DFT results

| compound | space group | theory | result |
|---|---|---|---|
| SrRh4As3 | P4/mmm | r²SCAN | E_form -0.8 eV atom⁻¹ |
| RaFe2F7 | P-1 | r2SCAN+U | nearest-neighbour bond length d(Fe–F) 1.88 angstrom; nearest-neighbour bond length d(Ra–F) 2.71 angstrom |